DFT results

MoO$_2$Cl$_2$ adsorbate on Mo$_5$Si$_3$(110), Si-terminated; RPBE//rev-vdW-DF2 (remark: the same calculation in rev-vdW-DF2 missed its lab check); adsorption energy, with more negative values meaning stronger binding -0.70 eV; formation energy w.r.t. Mo(s) + HCl(g) + H$_2$O(g) + H$_2$(g) -1.44 eV
an O vacancy near the interface of amorphous HfO2 on amorphous In3GaZn2O8, 4.3 Å into the amorphous HfO2 from interface 2, at a site bonded to 3 Hf; DFT-r2SCAN (remark: one site in one model; shallow levels aren't counted; a lower structure may be missing); thermodynamically stable charge state for all Fermi levels in the gap of amorphous In$_3$GaZn$_2$O$_8$ 2 e
α-Al2O3 in R-3c, Si on Al's site next to interstitial O, charge -1, atom: Si with 6 O at 1.70 to 2.00 Å, part of the defect; HSE06 ΔSCF on r2SCAN geometries (remark: such values missed their lab check; the frozen core may make Si's shifts 10 to 20% too large); Si 2p BE shift referenced to the silicon-on-aluminum defect with charge +1 -0.90 eV
gas-phase ion-pair formation e⁻ + CuF(dmap) → Cu(dmap)⁺ + F⁻ + e⁻, dmap: 1-dimethylamino-2-propoxo; r2SCAN-D4//ωB97X-D3(BJ) (remark: not checked against measurements); thermodynamic threshold energy at 0 K 8.25 eV
ZnO (P63mc) with Al on 1.39% of the Zn sites (5.9×10²⁰ cm⁻³), periodic array of neutral dopants, at the undoped r2SCAN lattice, no spin-orbit coupling; LAK on r2SCAN geometries (remark: not checked against measurements); Fermi level position above the conduction band edge of the undoped host in the rigid-band approximation (RBA) at the same electron count 0.835 eV; DOS at the Fermi level in the rigid-band approximation (undoped host, same electron density) 1.4e+21 per eV per cm³
baddeleyite (zirconium oxide), Cd dopant on a Zr site (CdZr); DD-RSH-CAM; charge-state transition level (0/-2) referenced to the VBM 1.95 eV; charge-state transition level (0/-2) under the CBM 4.34 eV
rutile TiO2 with 2 Al for Ti and 1 O vacancy in 16 formula units, lowest arrangement found, (110) film clamped to the lattice of RuO2, space group Cm, the ideal rutile cell's axes a ≤ b; DFT (LDA) (remark: the same calculation in PBEsol on the r2SCAN+rVV10 structure missed its lab check; the rutile cell can't hold a distortion that may lower it; for one orientation of the dopants); clamped-ion permittivity ε$_∞$,a 6.41; optical dielectric constant along the b axis 6.41; optical permittivity ε$_∞$ along c 7.18
hexane adsorbed on bare Cu(111), coverage 0.67 per nm², intact; r2SCAN+rVV10; shortest non-bonded adsorbate H to surface Cu distance 2.41 Å; largest change in C–H bond distance upon adsorption 0.010 Å
clean TiN (100) facet, reaction Mo(cht)(CO)3 → C10H7MoO3* + H* (by C-H scission, on the surface's metal atoms; Mo(cht)(CO)3 = tricarbonyl(cycloheptatriene)molybdenum) at a full inhibitor layer of butanethiol (bound by BuSH → C4H9S* + ½ H2; 5.6 per nm²), 1.78 nm² cell; rev-vdW-DF2//r2SCAN+rVV10 (remark: not checked against measurements; from a constrained structure, not a true saddle; its electronic state is in doubt; other bonds change too; the inhibitors move aside, over an unknown barrier; the reference layer relaxed to a lower form); energy barrier with respect to the adsorbed state 7.26 eV
rutile TiO2 with 1 Y for Ti and 1 F for O in 16 formula units, lowest arrangement found, stress-free, space group Cm, the ideal rutile cell's axes a ≤ b, single domain at 0 K and fixed strain; DFT (LDA) (remark: the same calculation in r2SCAN+rVV10 missed its lab check; the rutile cell can't hold a distortion that may lower it; functionals disagree on how polar it is; the cell is polar, so this may be a frozen ferroelectric's response; undoped rutile TiO2 comes out much too soft); b-axis relative permittivity between −1 and +1 MV/cm 192; field-induced polarization at 1 MV/cm along the b axis, for the stiffer field polarity 15.82 μC/cm²; energy stored per unit volume in a 1 MV/cm field along the stiffer of the ±b directions 6.64 J/cm³; induced polarization along b at 1 MV/cm for the field polarity with the larger response 18.07 μC/cm²; stored energy density at 1 MV/cm along the b axis for the softer field polarity 7.37 J/cm³
reactant complex of the gas-phase silylation Ni(tmeda)Cl2 + Si2H6 → Ni(tmeda)(SiH3)Cl + SiH3Cl, triplet; tmeda: tetramethylethylenediamine; r2SCAN-D4//ωB97X-D3(BJ) (ωB97X-V for some structures) (remark: not checked against measurements); ΔH(298 K) relative to separated reactants -20.2 kJ/mol
gas-phase dissociation W(OMe) → W + OCH3; B2GP-PLYP-D3(BJ)//ωB97X-D3(BJ) (remark: not checked against measurements; includes a large, rough spin-orbit shift; a ground state's spin is unsure); BDE(0 K) 4.23 eV
the reaction SiClI* → SiI* + Cl* on Si-terminated hexagonal MoSi2(10-11); rev-vdW-DF2 (remark: this method missed its lab check; the surface itself rearranges); E$_{TS}$ − E$_{IS}$, with the adsorbed reactant as initial state 0.27 eV
bare NiSi(010), in the setting Pnma, whose b is the shortest axis, RuO4 adsorbed, 1.13 nm² cell, gas at 10 Pa; transition-state theory on rev-vdW-DF2//r2SCAN+rVV10 (remark: not checked against measurements; its electronic state is in doubt; the adsorbed molecule has a nearly broken bond; the slab has a lower form); base-10 logarithm of the equilibrium fractional coverage of the intact adsorbate at 250 °C, without reactions 0.0
HfF4(100) with one added HfF4 unit, reaction Hf(CH3)3* + F* → HfF(CH3)3(g) at the added Hf atom (originally bonded to 6 F), 1.52 nm² cell; ωB97M-V//r2SCAN+rVV10 (remark: not checked against measurements); ΔE$_{des}$ of the etch product 1.75 eV
reaction [Zn(OH)$_3$(H$_2$O)]⁻(aq) ⇌ [Zn(OH)$_4$]²⁻(aq) + H⁺(aq); r2SCAN-D4/SMD//B3LYP-D4 with 12 explicit outer waters (remark: the same calculation in ωB97M-V/SMD missed its lab check; the method's mean absolute error on like measurements is 2.6 log units); acid dissociation exponent at 25 °C 10.0
wurtzite AlN co-doped with Ca (16.7% of cation sites) and Hf (16.7% of cation sites), (0001) film at +3% biaxial strain, one quasi-random Al32Ca8Hf8N48 cell; DFT-r2SCAN (remark: not checked against measurements); open-circuit longitudinal sound velocity along the c axis 6.99 km/s
reaction of aqueous HF with GeH(SiH$_3$)(OH)-H (a cluster model of SiGe) that breaks the Ge-H bond, 3 further explicit waters, etchant at 1 mol/L, associative path; DLPNO-CCSD(T)/CBS//B3LYP-D4 plus ωB97M-V/SMD solvation (remark: this method missed its lab check; the change with temperature is unreliable; ωB97M-V's barriers for Ge and SiGe are far above those from measured etch rates); lg(k/s⁻¹) per bond from Eyring theory at 80 °C and c(etchant) = 1 mol/L -10.4
polar orthorhombic (Pca21) HfO2 with Te on 6.25% of the cation sites, stress-free, one quasi-random Hf30Te2O64 cell, uniform polarization reversal with oxygen crossing the cation planes, through Pbcm; HSE06 on r2SCAN+rVV10 geometries; calculated VBM–CBM gap (at the transition state) 4.7 eV
substitutional silicon defect (Si_C) near the SiO$_2$-on-SiC interface (4H polytype, (11$\bar{2}$0) plane), 3.7 Å into the 4H-SiC from interface 2, at a site bonded to 4 Si; HISS (remark: one site in one model; a metastable level in HSE06; includes a wider rearrangement of the stack; not converged with the cell's size; the same calculation in HSE06 missed its lab check); +1/0 CTL referenced to the 4H-SiC VBM 1.17 eV
clean a-InGaZnO$_4$, etch step *Ga + *OH + HBr(g) → *Ga-Br + H2O(g) (HBr turning OH into H2O, with its Br going to Ga; once the site has reacted with 1 HBr), 1.16 nm² cell; ωB97M-V//r2SCAN+rVV10 (remark: not checked against measurements; one patch of a glass that a learned potential made; other bonds change too); ΔE$_{rxn}$ (separated reactants → separated products, most favourable site found) -0.94 eV
the reaction Ru(dmpd)2* → Ru(dmpd)* + dmpd* on Ru(10-11), dmpd: 2,4-dimethylpentadienyl; harmonic transition-state theory on r2SCAN+rVV10//rev-vdW-DF2 (remark: the same calculation in rev-vdW-DF2 missed its lab check on barriers; the path may rise further; only an estimate, as no saddle converged); log10 of the forward rate constant in s⁻¹ at 200 °C 10.7; log10 of the forward rate constant in s⁻¹ at 300 °C 11.0; log10 of the forward rate constant in s⁻¹ at 400 °C 11.2; log10 of the backward rate constant in site⁻¹ s⁻¹ at 300 °C and unit coverages -31.5; log10 of the reactive sticking probability at 300 °C 0.0
S at the bcc Mo Σ9 (114)[1$\bar{1}$0] symmetric tilt GB, one solute atom per 0.84 nm²; DFT-PBEsol (remark: only its sign in r2SCAN was checked against measurements); Rice-Wang ΔW$_{sep}$ per solute, most favorable free-surface site on either side of the fracture (< 0 embrittling) -1.86 eV
hydrogenated amorphous silicon carbon nitride (SiCN:H) with 21 at.% H (model composition Si$_{46}$N$_{32}$C$_{26}$H$_{28}$), one HF molecule, at one cell's lowest site, centred 2.47 Å from the nearest atom of the undisturbed glass, closest contact H to N 1.53 Å, at rest; r2SCAN+rVV10 (remark: the glass is a bond-switching model; for the intact gas, which may also react with the glass); net molecular charge (Bader) -0.12 e; molecular bond length 1.009 Å; greatest distance moved by any atom of the glass 0.05 Å; strain energy of the glass network 0.10 eV